Cl-covered Ge(001)-2×1, reaction GeH4(g) + Cl* → GeH3* + HCl(g) (exchange with a surface group; the two bonds swap partners) at a surface Ge atom, 2.56 nm² cell / r2SCAN+rVV10 (remark: not checked against measurements) / adsorption energy of the reactant before it reacts (negative values mean binding): -0.12 eV / E_rxn (separated products vs. separated reactants): 0.02 eV / ΔE_rxn from the separated reactants to the adsorbed products, prior to desorption: -0.11 eV / E_des of the gaseous product: 0.13 eV
fluorine-passivated Si(100)-2×1 surface with one fluorine atom on each dimer atom, etch step F2(g) → F (on a further Si) + F (on the site's own Si), with the surface's Si-Si (the named bond) parted (the first reaction of F2 near the Si-Si back bond of (*O)(*Si)(*SiF)SiF; O inserted in one of its back bonds), 1.18 nm² cell / RPBE//r2SCAN+rVV10 (remark: not checked against measurements) / ΔE_ads prior to reaction (< 0 when bound): 0.18 eV / product energy minus the sum of the isolated reactant energies: -5.52 eV
(101) surface of α-cristobalite SiO₂ with 4.9 Q³ silanols per nm², reaction O-Si(NMe2)3* + H2O → O-Si(NMe2)2(OH)* + HNMe2 (co-reactant's ligand exchange; following O-H* + Si(NMe2)4 → O-Si(NMe2)3* + HNMe2; the grafted Si is bonded to one O of the surface), 1.63 nm² cell / r2SCAN+rVV10 (remark: not checked against measurements) / ΔE_ads of the pre-reaction complex (negative when bound): -0.73 eV / energy of reaction ΔE_r (reactants and products both separated): -0.39 eV / overall reaction energy at the most favourable site found (isolated reactants → isolated products): -0.63 eV / energy of the adsorbed products relative to the separated reactants, prior to desorption: -0.80 eV / desorption energy E_des of the gaseous product: 0.41 eV